First-principles data

At the HSE06+D3(BJ) level, rhombohedral SSe2Y2 [#160] (on the lattice of Bi2SSe2) shows a calculated energy gap of 2.76 eV.
At the SG4 level, rhombohedral Pd3Rh2 [#166] (at 8 GPa) shows a density of states within about 0.2 eV of the Fermi energy of 1.645 states/eV per atom.
At the GAM level, AgInGeSe4 [I-4] shows an enthalpy of formation of -0.32 eV per atom.
According to DFT (PBEsol), orthorhombic BaLi4Sr2 [#71] has a lowest Γ-point phonon frequency excluding acoustic modes (imaginary reported as negative) of 40.67 1/cm.